DFT (r2SCAN) predicts that the (001) face of orthorhombic palladium disulfide has a surface energy γ of 0.08 J m-2.
DFT (r2SCAN) predicts that the (120) face of ordered In0.25Ga0.75N (Pmn21, No. 31) has a surface energy γ of 1.78 J m-2.
DFT (r2SCAN) predicts that the (11-23) face of Ni3RhSe8 (R-3, No. 148) has a surface energy γ of 0.57 J m-2.
DFT (r2SCAN) predicts that the (11-1) face of BaIn2O4 (P21/c, No. 14) has a surface energy γ of 1.06 J m-2.